Formula & Symmetry & Case & Theory & Remark & Result \\
\hline
B6 Ho2 Re1 & Pbam & (041) surface plane, outermost layer B, subsurface 2 B & r2SCAN meta-GGA & - & outward displacement of the outermost B atoms relative to the slab centre -0.32 Å \\
ordered CdSe0.5S0.5 & P3m1 & Se monovacancy (V_{Se}) & DD-RSH-CAM & further charges may be stable & E(2+/0) - E_VBM 1.33 eV; E_CBM - E(2+/0) 0.93 eV \\